{"compound": "Ga6FeY2", "system": "(111)-oriented film, about 15 Å thick (on the ordered crystal's own axes), with In for the outermost Ga", "method": "SOGGA", "magnetic moment per atom [μB per atom]": 0.23}